Calculated properties

| formula | space group | system | theory | calculated band gap [eV] | measured |
|---|---|---|---|---|---|
| aluminum antimonide | I-4m2, No. 119 | - | r2SCAN+D3(BJ) | 0.00 | AlSb (phase not stated): band gap = 1.65 eV (77 K, indirect) |
| Sc3InAl2N6 | C2 | -3% uniaxial strain along [001], other dimensions held | DFT (r2SCAN) | 1.54 | - |